As measured, TiO2 (P42/mnm) has a formation enthalpy of -945 kJ/mol, or -3.26 eV/atom (rutile, 298.15 K). According to GGA-PBEsol, rutile TiO2 in P42/mnm (remark: doubtful: it includes the strain energy of another functional's geometry) has a formation energy of -3.23 eV per atom.
At the optB88-vdW level, HfNiSi<sub>2</sub> in Pmn2<sub>1</sub> (remark: doubtful: it includes the strain energy of another functional's geometry) shows a formation energy of -0.46 eV per atom.
At the LDA level, MgPb<sub>3</sub>O<sub>4</sub> in I4mm shows a formation energy of -1.61 eV per atom.
At the GGA-PBEsol level, Y<sub>3</sub>Ga<sub>2</sub>InN<sub>6</sub> in Cm shows a formation energy of -0.90 eV per atom.
According to r²SCAN+D3(BJ), a sheet of BiIr2NbS8 in Pmn21 (1 layer) has a formation energy of -0.57 eV per atom.
According to r²SCAN+rVV10, GeBiSbTe4 in R3m (remark: doubtful: it includes the strain energy of another functional's geometry) has a formation energy of -0.14 eV per atom.
According to PET-MAD-S 1.6 (machine-learned potential), Zr<sub>2</sub>Ag in I4/mmm has a formation energy of -0.10 eV per atom.
At the GGA-PBE level, TiSiGe in F222 shows a formation energy of -0.46 eV per atom.
At the r²SCAN+D3(BJ) level, Al8As3PSb4 in I-4m2 shows a formation energy of -0.37 eV per atom.
At the AM05 level, TiHf<sub>2</sub>NbO<sub>8</sub> in C2/m (remark: doubtful) shows a formation energy of -3.23 eV per atom.
At the GGA-PBE level, HfSi<sub>2</sub>N<sub>4</sub> in Pm (remark: doubtful) shows a formation energy of -1.09 eV per atom.
At the GGA-PBE level, Sr2ZrTiO6 in Fm-3m shows a formation energy of -3.22 eV per atom.